compound; system; theory; remark; result
gas-phase reaction Ta(NMe2)5 → TaH(NMe2)4 + MeN=CH2; -; ωB97M(2)//PBE0-D3(BJ); not checked against measurements; reaction enthalpy at 298 K 161.5 kJ/mol
isolated neutral H–N atom pair; lowest electronic state found, relative to the separate atoms; scalar-relativistic Hartree-Fock; not checked against measurements; "E_int at R = 0.25 Å 141.9 eV; E_int at R = 0.3 Å 96.28 eV; E_int at R = 0.35 Å 66.03 eV; E_int at R = 0.4 Å 45.38 eV; E_int at R = 0.45 Å 31.04 eV; E_int at R = 0.5 Å 20.95 eV"
H2NCH2CH2NH2-assisted aqueous reaction SiF3-N(SiH3)2 + H2O (Si–N cleavage, silicon nitride cluster model); 3 further explicit waters, etchant at 1 mol/L, associative path; r2SCAN-D4/SMD//B3LYP-D4; this method missed its lab check; "free energy of the pre-reaction complex with respect to the isolated reactants at 25 °C 24.5 kJ/mol; G_rel of the 1st intermediate (adduct, T = 25 °C, referenced to separated reactants) -4.2 kJ/mol; relative free energy at 25 °C of the adduct formed as the second intermediate, with the sum of the isolated reactants set to zero -57.2 kJ/mol; relative Gibbs energy of TS3 at 25 °C (Si-O bond formation and H transfer, separated reactants = 0) -17.5 kJ/mol; relative free energy ΔG of the adduct INT3 at 25 °C with the separated reactants as reference -36.0 kJ/mol; fourth transition-state free energy with respect to infinitely separated reactants (hydrogen transfer, 25 °C) -19.5 kJ/mol"
Ni substituting for one Si atom at a depth of 3.0 Å in Si-terminated NiSi2(111); -; BEEF-vdW on rescaled rev-vdW-DF2 geometries; the same calculation in rev-vdW-DF2 missed its lab check on pure metals; "E_sub (Ni replacing Si, vs. solid Si and FM solid Ni) -0.24 eV; ΔE_seg (this site minus the equivalent site at 4.6 Å depth) 0.22 eV"